First-principles data

crystal	system	theory	remark	defect level (+1/0) above E<sub>V</sub> of a-Al<sub>2</sub>O<sub>3</sub> [eV]
near-interface oxygen vacancy in a-Al<sub>2</sub>O<sub>3</sub>/a-SiO<sub>2</sub>	at a depth of 0.6 Å in amorphous Al<sub>2</sub>O<sub>3</sub> from interface 1	HSE06	one site in one model; a metastable level; this method missed its lab check	2.03